First-principles data

Q: What does r2SCAN+rVV10 give for Cu(111) deposited on BaZrN₂(001), lattice match 2 (remark: this method failed a lab check: work of separation)?
A: The work of separation W_sep is 0.868 J m-2.

Q: What does r2SCAN+rVV10 give for HfB₁₂(100) deposited on Ni(100)?
A: The work of separation W_sep is 4.57 J m-2, the minimum distance across the interface d_min is 2.03 Å and the contact potential difference Φ(HfB₁₂) − Φ(Ni) is -1.09 eV.

Q: What does r2SCAN+rVV10 give for ZnCr₂O₄(111) deposited on WSe₂(0001)?
A: The work of separation W_sep is 0.253 J m-2, the minimum distance across the interface d_min is 2.80 Å and the interface dipole is 0.249 eV.

Task: estimate the r2SCAN+rVV10 result for ThSe(100) deposited on TaTe₄(100).
Answer: work of separation W_sep 1.13 J m-2, minimum distance across the interface d_min 3.15 Å and contact potential difference Φ(ThSe) − Φ(TaTe₄) -2.18 eV

Task: estimate the r2SCAN+rVV10 result for LiPb(011̄2) deposited on KZnF₃(110) (remark: this method failed a lab check: work of separation).
Answer: work of separation W_sep 0.690 J m-2

Q: What does r2SCAN+rVV10 give for Im-3m Nb(111) on P-3m1 SrZn2P2(0001) (remark: this method failed a lab check: work of separation)?
A: The work of separation W_sep is 2.73 J m-2.

Task: estimate the r2SCAN+rVV10 result for In(101) on TaN-terminated TaN(112̄1) (ε-TaN structure).
Answer: work of separation W_sep 1.78 J m-2, W_adh (upper limit 2 × metal surface energy) 1.03 J m-2, Young's contact angle 0 deg and separation between the metal and substrate slabs 2.29 Å

Q: What does r2SCAN+rVV10 give for P63/mmc Cr2AlC(0001) on P-62m TaN(10-10)?
A: The work of separation W_sep is 4.57 J m-2, the minimum distance across the interface d_min is 1.90 Å and the contact potential difference Φ(Cr₂AlC) − Φ(TaN) is 0.0161 eV.

Q: What does r2SCAN+rVV10 give for MgS(100) deposited on tetragonal BaTiO₃(100)?
A: The work of separation W_sep is 0.657 J m-2, the minimum distance across the interface d_min is 2.17 Å and the interface dipole is 0.216 eV.

Q: What does r2SCAN+rVV10 give for SrNb₂O₆(010) deposited on CdTe(110)?
A: The work of separation W_sep is 0.427 J m-2, the minimum distance across the interface d_min is 2.32 Å and the interface dipole is -0.564 eV.

Q: What does r2SCAN+rVV10 give for TbAs(100) deposited on TaB₂(0001), lattice match 4?
A: The work of separation W_sep is 2.64 J m-2, the minimum distance across the interface d_min is 2.60 Å and the contact potential difference Φ(TbAs) − Φ(TaB₂) is -0.955 eV.

Q: What does r2SCAN+rVV10 give for monoclinic MoO₂(101̄) deposited on ZrSe₃(001) (remark: this method failed a lab check: work of separation)?
A: The work of separation W_sep is 0.241 J m-2.

Task: estimate the r2SCAN+rVV10 result for HgCdO₂(100) deposited on Sr₃SiO₅(101).
Answer: work of separation W_sep 1.25 J m-2, minimum distance across the interface d_min 2.21 Å and interface dipole 0.762 eV

Q: What does r2SCAN+rVV10 give for BeO₂H₂(001) deposited on Ge(100)?
A: The work of separation W_sep is 0.528 J m-2, the minimum distance across the interface d_min is 2.04 Å and the interface dipole is -0.820 eV.

Q: What does r2SCAN+rVV10 give for Cmcm HfSi2(021) on P-62m CaAgP(10-10) (remark: this method failed a lab check: work of separation)?
A: The work of separation W_sep is 1.92 J m-2.

Q: What does r2SCAN+rVV10 give for I4/mmm Ba3In2O6(001) on Pnma SrZrO3(010)?
A: The work of separation W_sep is 2.63 J m-2, the minimum distance across the interface d_min is 2.11 Å and the interface dipole is -1.20 eV.

Task: estimate the r2SCAN+rVV10 result for tetragonal YSi₂(101) deposited on monoclinic ZrO₂(110) (remark: this method failed a lab check: work of separation).
Answer: work of separation W_sep 1.50 J m-2

Task: estimate the r2SCAN+rVV10 result for ZnGeN₂(010) deposited on Bi₂Te₃(0001).
Answer: work of separation W_sep 0.424 J m-2, minimum distance across the interface d_min 2.83 Å and interface dipole 0.761 eV

Q: What does r2SCAN+rVV10 give for I4/mcm TiSb2(112) on Fm-3m VH2(111)?
A: The work of separation W_sep is 1.23 J m-2, the minimum distance across the interface d_min is 1.96 Å and the contact potential difference Φ(TiSb₂) − Φ(VH₂) is -0.0366 eV.

Q: What does r2SCAN+rVV10 give for V₂AlC(0001) deposited on TiO₂(101) [I4₁/amd] (remark: this method failed a lab check: work of separation)?
A: The work of separation W_sep is 2.54 J m-2.

Q: What does r2SCAN+rVV10 give for Sc₂Se₃(001) deposited on Ba₂TiSi₂O₈(110)?
A: The work of separation W_sep is 1.21 J m-2, the minimum distance across the interface d_min is 1.98 Å and the interface dipole is 1.02 eV.

Task: estimate the r2SCAN+rVV10 result for CuCl(110) deposited on MgF₂(110).
Answer: work of separation W_sep 0.230 J m-2, minimum distance across the interface d_min 2.18 Å and interface dipole -0.0702 eV

Task: estimate the r2SCAN+rVV10 result for Ir₃Ge₇(110) deposited on Hf₂S(0001).
Answer: work of separation W_sep 3.84 J m-2, minimum distance across the interface d_min 2.66 Å and contact potential difference Φ(Ir₃Ge₇) − Φ(Hf₂S) 0.275 eV

Q: What does r2SCAN+rVV10 give for C2/m Zn2V2O7(110) on P63/mmc BN(0001)?
A: The work of separation W_sep is 0.268 J m-2, the minimum distance across the interface d_min is 2.66 Å and the interface dipole is 0.189 eV.